La2Ni2In (#127), (100) surface plane, 11.3 Å slab by GGA-PBEsol -> average nearest-neighbor distance 2.677 Å, vertical distance between the film's topmost and bottommost nuclei 10.09 Å, shortest nearest-neighbor distance 2.434 Å
In2GaSb2As (#8), (010) surface plane, 6.7 Å slab by GGA-PBEsol -> ionization energy 4.70 eV
Ta2S5 (#59) by GGA-PBEsol -> polycrystalline shear modulus in the Voigt-Reuss-Hill approximation 9.52 GPa, Hill-averaged Young's modulus 25.57 GPa
PbSe (#63) by GLLB-SC -> electron band mass 0.16 m_e; vs experiment: PbSe (NaCl type, Fm-3m): electron mass 0.3 m_e (300 K, density-of-states)